Calculated properties

[r²SCAN+rVV10] Si(100)-(2×1), with one F on each dimer atom, etch step (*Ge)(*Si)(*SiF)SiF + HF(g) → (*Ge)(*Si)SiF2 + *SiHF (HF breaking the Si-Si dimer bond; Ge in place of one of the site's Si neighbours), 1.18 nm² cell: zero-point vibrational energy correction to the barrier from the adsorbed state = -0.07 eV, zero-point energy correction to the transition-state energy, relative to the separated reactants = -0.02 eV, change in zero-point energy on adsorption, before reaction = 0.06 eV, ZPE correction to the reaction energy (separated reactants → product) = 0.04 eV